Calculated properties

crystal	space group	system	method	remark	E_form [eV atom⁻¹]
intermetallic Sc3FeGa3Sn2	P-62m	-	PET-OMat-S (machine-learned potential)	-	-0.5
Mo4ReS8Se2	Cm	-	HSE06+D3(BJ)	doubtful: it includes the strain energy of another functional's geometry	-0.9
A-site-ordered perovskite YMn3Al4O12	-	-	r2SCAN+rVV10	not the ground state	-3.0
intermetallic YTiCu2Pd4	Pmm2	-	SevenNet-l3i5 (machine-learned potential)	doubtful: it relaxed to a cell whose proportions differ from the given one's by over 8%	-0.6
VPt2SSe5	Cm	-	r2SCAN+D3(BJ)	-	-0.6
HfZrIr4	F-43m	-	GGA-PBEsol	-	-0.7
Ti2Pt3S5Se5	Cm	two-dimensional structure, 1 monolayer	r2SCAN+D3(BJ)	-	-0.8
intermetallic RhPt2Zn4	I4/mmm	-	r2SCAN+SOC	doubtful: it includes the strain energy of another functional's geometry	-0.5
intermetallic RuPt	P4/nmm	-	MACE-MPA-0 (machine-learned potential)	-	0.0
hafnium zirconium niobium sulfide (HfZr2NbS8)	C2/m	-	rev-vdW-DF2	-	-1.6
HfNAt	Pmmn	-	r2SCAN+rVV10	doubtful: it includes the strain energy of another functional's geometry	-1.7
ZrGeO4	I41/a	-	RPA@r2SCAN	-	-2.8
HfTaSe2Te2	P2/m	-	r2SCAN+D3(BJ)	-	-0.9
intermetallic Cu4AuSn	C2	-	r²SCAN	-	0.0
intermetallic MgZr2ScRu2	I4mm	-	optB86b-vdW	doubtful: it includes the strain energy of another functional's geometry	-0.4
ordered GaSe0.75S0.25	P-6m2	-	PET-OMat-S+D3(BJ) (machine-learned potential)	-	-0.6